Relaxed structures from a DFT study of these cases:
- H2O adsorbed on a full inhibitor layer of acetic acid (bound by AcOH → C2H3O2* + ½ H2; 6.8 per nm²) on bare Co(0001)
- the reaction C2H3O2* + H2O → AcOH + OH* at a full inhibitor layer of acetic acid (bound by AcOH → C2H3O2* + ½ H2; 6.8 per nm²) on bare Co(0001)

They can include metastable forms and reference structures, such as a clean host or a free molecule. Learned potentials proposed many of the starting structures, and made any amorphous part.

A slab (C18Co112H28O19, net moment 202.8 μB), relaxed in r2SCAN+rVV10 with the first 56 atoms held:
177
Lattice="13.0347 0 0 -6.5174 11.2884 0 0 0 27.5" pbc="T T F"
Co 3.724 0.537 6
Co 10.242 0.537 6
Co -0.466 1.344 6
Co 6.052 1.344 6
Co 1.862 2.15 6
Co 8.38 2.15 6
Co 4.19 2.957 6
Co 10.707 2.957 6
Co 0 3.763 6
Co 6.517 3.763 6
Co 2.328 4.569 6
Co 8.845 4.569 6
Co -1.862 5.375 6
Co 4.655 5.375 6
Co 0.465 6.182 6
Co 6.983 6.182 6
Co -3.724 6.988 6
Co 2.793 6.988 6
Co -1.397 7.794 6
Co 5.121 7.794 6
Co 0.931 8.601 6
Co 7.448 8.601 6
Co -3.259 9.407 6
Co 3.259 9.407 6
Co -0.931 10.213 6
Co 5.586 10.213 6
Co -5.121 11.02 6
Co 1.397 11.02 6
Co 5.121 0.269 8.001
Co 11.638 0.269 8.001
Co 0.931 1.075 8.001
Co 7.448 1.075 8.001
Co 3.259 1.881 8.001
Co 9.776 1.881 8.001
Co -0.931 2.688 8.001
Co 5.586 2.688 8.001
Co 1.397 3.494 8.001
Co 7.914 3.494 8.001
Co 3.724 4.3 8.001
Co 10.242 4.3 8.001
Co -0.465 5.107 8.001
Co 6.052 5.107 8.001
Co 1.862 5.913 8.001
Co 8.38 5.913 8.001
Co -2.328 6.719 8.001
Co 4.19 6.719 8.001
Co 0 7.526 8.001
Co 6.517 7.526 8.001
Co -4.19 8.332 8.001
Co 2.328 8.332 8.001
Co -1.862 9.138 8.001
Co 4.655 9.138 8.001
Co 0.466 9.945 8.001
Co 6.983 9.945 8.001
Co -3.724 10.751 8.001
Co 2.793 10.751 8.001
Co 8.409 2.137 10.032
Co 1.876 2.173 10.036
Co 6.516 3.758 10.018
Co 8.876 4.595 10.049
Co 0.46 6.214 10.038
Co 7.009 6.189 10.025
Co 2.818 7.012 10.046
Co 7.473 8.614 10.024
Co 5.57 10.229 10.046
Co -5.098 11.037 10.026
Co 1.404 11.017 10.026
Co 3.743 0.533 10.07
Co 10.257 0.558 10.076
Co 6.046 1.342 10.088
Co -0.474 1.361 10.057
Co 4.212 2.97 10.056
Co 10.717 2.979 10.096
Co 0.005 3.758 10.09
Co 2.34 4.556 10.055
Co -1.859 5.389 10.073
Co 4.641 5.392 10.061
Co -3.698 6.999 10.106
Co -1.384 7.801 10.109
Co 5.121 7.803 10.069
Co 0.95 8.606 10.108
Co -3.241 9.422 10.076
Co 3.268 9.408 10.065
Co -0.921 10.224 10.091
Co 0.947 1.101 11.92
Co 7.92 3.49 11.867
Co 6.069 5.113 11.892
Co 1.904 5.937 11.878
Co 6.552 7.554 11.92
Co 6.982 9.984 11.874
Co 11.676 0.287 12.044
Co 7.448 1.119 11.963
Co 3.264 1.886 11.955
Co 9.788 1.898 12.037
Co 5.627 2.721 12.036
Co 3.738 4.291 12.022
Co -0.443 5.137 11.959
Co 8.344 5.872 12.019
Co -4.226 8.305 12.036
Co 2.401 8.307 12.039
Co 4.704 9.145 12.038
Co -1.878 9.151 12.046
Co 0.429 9.919 12.031
Co -3.765 10.736 12.026
Co 2.86 10.737 11.966
Co 5.074 0.303 12.058
Co -0.929 2.671 12.053
Co 1.404 3.576 12.087
Co 10.238 4.312 12.063
Co -2.323 6.722 12.09
Co 4.263 6.696 12.076
Co 0.05 7.527 12.071
O 1.474 11.069 13.323
O 2.036 1.807 13.617
O 0.619 4.567 13.701
O 7.739 8.124 13.763
O 11.886 0.124 14.011
O 5.12 0.536 14.023
O 9.407 1.996 14.011
O 6.033 2.579 14.005
O 9.975 4.158 14.011
O 3.667 4.328 14.005
O 7.85 5.903 13.997
O 4.613 6.359 14.022
O 2.34 8.326 14.006
O -1.981 9.092 13.989
O 4.958 9.214 13.994
O -4.135 10.93 14.049
H 8.322 0.235 14.112
O -0.708 2.821 14.08
O -2.438 6.902 14.054
O 0.292 7.438 14.054
C 2.125 0.794 14.428
C -0.112 3.835 14.478
C 7.657 7.046 14.463
C 5.62 1.536 14.597
C 9.575 3.117 14.585
C 4.196 5.309 14.592
C 1.342 7.856 14.612
C -2.233 8.02 14.601
C 5.177 10.303 14.584
H -0.859 5.218 15.846
C 1.863 1.103 15.866
C -0.246 4.312 15.887
C 7.256 7.222 15.892
H 6.193 7.471 15.886
H 0.798 1.337 15.961
C 9.203 3.221 16.037
C 5.774 1.462 16.093
H 8.122 3.384 16.079
C 4.391 5.195 16.08
C 1.428 7.811 16.115
C -2.317 8.118 16.099
C 5.234 10.287 16.089
H 2.427 1.992 16.154
H 5.385 4.772 16.247
H 6.805 1.174 16.32
H 0.731 4.585 16.288
H 7.797 8.058 16.333
H 2.407 7.435 16.409
H -3.037 8.897 16.357
H 6.264 10.091 16.396
H 2.117 0.257 16.501
H 5.107 0.706 16.503
H -0.733 3.565 16.51
H 9.697 4.074 16.498
H 3.652 4.521 16.512
H 7.423 6.309 16.46
H -2.608 7.168 16.545
H 0.639 7.194 16.54
H -1.349 8.435 16.487
H 1.34 8.829 16.505
H 4.601 9.493 16.481
H 4.936 11.256 16.486
H 9.435 2.299 16.568
H 5.591 2.433 16.552
H 4.356 6.171 16.561

A slab (C18Co112H28O19, net moment 202.8 μB), relaxed in r2SCAN+rVV10 with the first 56 atoms held:
177
Lattice="13.0347 0 0 -6.5174 11.2884 0 0 0 27.5" pbc="T T F"
Co 3.724 0.538 6
Co 10.242 0.538 6
Co -0.466 1.344 6
Co 6.052 1.344 6
Co 1.862 2.15 6
Co 8.38 2.15 6
Co 4.19 2.956 6
Co 10.707 2.956 6
Co 0 3.763 6
Co 6.517 3.763 6
Co 2.328 4.569 6
Co 8.845 4.569 6
Co -1.862 5.375 6
Co 4.655 5.375 6
Co 0.466 6.182 6
Co 6.983 6.182 6
Co -3.724 6.988 6
Co 2.793 6.988 6
Co -1.397 7.794 6
Co 5.121 7.794 6
Co 0.931 8.601 6
Co 7.448 8.601 6
Co -3.259 9.407 6
Co 3.259 9.407 6
Co -0.931 10.213 6
Co 5.586 10.213 6
Co -5.121 11.02 6
Co 1.397 11.02 6
Co 5.121 0.269 8.001
Co 11.638 0.269 8.001
Co 0.931 1.075 8.001
Co 7.448 1.075 8.001
Co 3.259 1.881 8.001
Co 9.776 1.881 8.001
Co -0.931 2.688 8.001
Co 5.586 2.688 8.001
Co 1.397 3.494 8.001
Co 7.914 3.494 8.001
Co 3.724 4.3 8.001
Co 10.242 4.3 8.001
Co -0.466 5.107 8.001
Co 6.052 5.107 8.001
Co 1.862 5.913 8.001
Co 8.38 5.913 8.001
Co -2.328 6.719 8.001
Co 4.19 6.719 8.001
Co 0 7.526 8.001
Co 6.517 7.526 8.001
Co -4.19 8.332 8.001
Co 2.328 8.332 8.001
Co -1.862 9.138 8.001
Co 4.655 9.138 8.001
Co 0.466 9.945 8.001
Co 6.983 9.945 8.001
Co -3.724 10.751 8.001
Co 2.793 10.751 8.001
Co 8.409 2.136 10.031
Co 1.877 2.171 10.035
Co 6.516 3.758 10.016
Co 8.877 4.595 10.048
Co 0.459 6.214 10.039
Co 7.009 6.189 10.025
Co 2.818 7.011 10.044
Co 7.474 8.613 10.025
Co 5.571 10.229 10.046
Co -5.098 11.037 10.027
Co 1.403 11.016 10.026
Co 3.742 0.533 10.072
Co 10.257 0.558 10.077
Co 6.045 1.34 10.087
Co -0.473 1.36 10.056
Co 4.212 2.97 10.056
Co 10.717 2.978 10.097
Co 0.004 3.758 10.087
Co 2.341 4.558 10.053
Co -1.859 5.387 10.069
Co 4.641 5.392 10.062
Co -3.697 6.998 10.105
Co -1.384 7.801 10.111
Co 5.121 7.803 10.069
Co 0.95 8.606 10.108
Co -3.24 9.421 10.077
Co 3.269 9.408 10.064
Co -0.922 10.223 10.094
Co 0.951 1.104 11.92
Co 7.919 3.49 11.866
Co 6.069 5.113 11.892
Co 1.905 5.939 11.879
Co 6.552 7.552 11.921
Co 6.984 9.983 11.874
Co 11.678 0.288 12.044
Co 7.446 1.119 11.961
Co 3.259 1.887 11.959
Co 9.787 1.898 12.037
Co 5.626 2.72 12.032
Co 3.737 4.291 12.023
Co -0.445 5.138 11.96
Co 8.344 5.871 12.018
Co -4.226 8.301 12.036
Co 2.403 8.308 12.033
Co 4.706 9.146 12.037
Co 0.428 9.919 12.029
Co -3.765 10.733 12.027
Co 2.859 10.738 11.966
Co 5.073 0.303 12.061
Co -0.927 2.672 12.053
Co 1.4 3.582 12.081
Co 10.238 4.311 12.062
Co -2.32 6.719 12.086
Co 4.263 6.697 12.077
Co 0.054 7.528 12.075
Co -1.878 9.148 12.053
O 1.474 11.073 13.324
O 2.04 1.8 13.626
O 0.617 4.573 13.698
O 7.737 8.118 13.763
O 11.899 0.125 14.009
O 5.116 0.539 14.028
O 9.408 1.995 14.014
O 6.028 2.582 13.998
O 9.979 4.156 14.009
O 3.656 4.33 14.005
O 7.851 5.898 13.996
O 4.589 6.367 14.025
O -2.431 6.888 14.048
O 2.349 8.347 13.998
O -1.987 9.081 14.002
O 4.964 9.216 13.994
O -4.138 10.919 14.049
H 8.329 0.256 14.1
O -0.703 2.822 14.081
O 0.301 7.458 14.061
C 2.126 0.783 14.432
C -0.102 3.833 14.478
C 7.654 7.04 14.462
C 5.612 1.544 14.596
C 9.58 3.117 14.586
C 4.159 5.323 14.596
C 1.344 7.907 14.612
C -2.241 8.004 14.603
C 5.192 10.303 14.583
C 1.866 1.087 15.872
C -0.214 4.299 15.893
H -0.822 5.209 15.87
C 7.246 7.213 15.89
H 6.18 7.455 15.88
H 0.804 1.325 15.97
C 9.216 3.227 16.04
C 5.757 1.491 16.094
H 8.14 3.422 16.087
C 4.296 5.239 16.092
C 1.391 7.959 16.116
C -2.336 8.077 16.103
C 5.266 10.286 16.086
H 2.435 1.972 16.163
H 6.802 1.28 16.333
H 0.771 4.562 16.28
H 5.301 4.871 16.314
H 7.78 8.052 16.333
H -2.954 8.932 16.379
H 0.959 8.911 16.438
H 6.306 10.122 16.381
H 2.119 0.237 16.502
H 5.137 0.698 16.507
H 5.504 2.453 16.538
H -0.694 3.55 16.518
H 9.736 4.065 16.499
H 3.572 4.538 16.504
H 7.416 6.301 16.457
H -2.744 7.156 16.515
H 2.423 7.924 16.459
H -1.338 8.248 16.509
H 4.663 9.473 16.486
H 4.944 11.245 16.489
H 9.425 2.298 16.569
H 4.188 6.221 16.551
H 0.808 7.152 16.555
